Calculated properties

crystal; method; breakdown voltage [V]
0.65 µm Al3GaSb4 film with a doping density of 1 × 10^15 cm^-3; diode avalanche simulation with ionisation coefficients from HSE06-matched PBE bands and PBE phonons; 19.2